Computed values

monoclinic Pb4Ge2TeSe5 in C2/m | r2SCAN (remark: doubtful: the cell and its end members may not have kept one structure) | enthalpy of mixing ΔH_mix from the Immm end members Pb2GeTe3 and Pb2GeSe3: 3.569 meV/atom